{"compound": "GeLiTe2", "space_group": "P-1", "method": "HSE", "calculated direct gap E_g^dir [eV]": 1.23, "calculated energy gap including spin-orbit interaction [eV]": 0.94, "calculated E_g^dir (with SOC) [eV]": 1.17}
{"compound": "LiSe2Tl", "space_group": "I-42d", "method": "HSE", "calculated direct gap E_g^dir [eV]": 1.67, "calculated energy gap including spin-orbit interaction [eV]": 1.54, "calculated E_g^dir (with SOC) [eV]": 1.54}
{"compound": "HfO4V", "space_group": "I41md", "method": "HSE", "calculated direct gap E_g^dir [eV]": 2.46, "calculated energy gap including spin-orbit interaction [eV]": 2.46}
{"compound": "AuH4NSe4W", "space_group": "I-4", "method": "HSE", "calculated direct gap E_g^dir [eV]": 2.09, "calculated energy gap including spin-orbit interaction [eV]": 1.64, "calculated E_g^dir (with SOC) [eV]": 2.04}